{"formula": "TiSi3C4", "sg": "P3m1", "case": "+1.6% uniaxial strain along [0001]", "xc": "GFN1-xTB (tight binding)", "theoretical direct gap Eg,dir [eV]": 0.884}
{"formula": "Sn2S3", "sg": "R-3m", "xc": "rVV10", "remark": "without LO-TO splitting", "maximum zone-center phonon frequency (no LO-TO splitting) [cm^-1]": 270}
{"formula": "Nb2Pt", "sg": "I4/mcm", "xc": "HSE12", "minimum optical phonon frequency ω_min at the Γ point (imaginary modes negative) [cm^-1]": 103.2}
{"formula": "TlIn3H4Se4", "sg": "P1", "xc": "HSE06+D3(BJ)", "theoretical direct gap Eg,dir [eV]": 1.916, "directionally averaged hole effective mass (harmonic mean) [m_e]": 1.499}
{"formula": "Al5P2AsSb2", "sg": "I-4m2", "xc": "HSE06", "average electron effective mass [m_e]": 0.33}
{"formula": "Cd4HgO5", "sg": "I4/m", "xc": "LDA", "mean atomic volume [Å³ per atom]": 12.8}
{"formula": "In2SnPb", "sg": "I-4m2", "case": "uniaxially strained by -2% along [010]", "xc": "PET-OMAD-S (machine-learned potential)", "remark": "doubtful: it relaxed to a cell whose proportions differ from the given one's by over 8%", "elastic strain energy [meV/atom]": 0.772, "uniaxial stress (tension positive) [GPa]": -0.485}
{"formula": "SrSiO3", "sg": "Pm-3m", "case": "at a pressure of 15 GPa", "xc": "r²SCAN+D4", "minimum optical phonon frequency ω_min at the Γ point (imaginary modes negative) [cm^-1]": 286.5, "direction-averaged optical dielectric constant": 3.633, "long-wavelength refractive index n∞ averaged over polarisation directions": 1.906, "Δn (ne − no)": 0.000, "experiment": "SrSiO3 (monoclinic) at ambient pressure: refractive index = 1.599 (at 589 nm, smaller of two listed indices)"}